Calculated properties

The recoil ejection of Si from the surface of Si0.5Ge0.5(100)-(2×1), with one H on each dimer atom (kick along the outward normal to the Si atom, which has 3 Si-Ge and 1 Si-Si bonds to the surface and lies 2.69 Å below the highest atom, 1.22 nm² cell at 0 K) was studied in r²SCAN (remark: on a coarse k-mesh that may miss the band edges), where its calculated bandgap (Eg) of the slab model before recoil momentum is imparted equals 1.71 eV.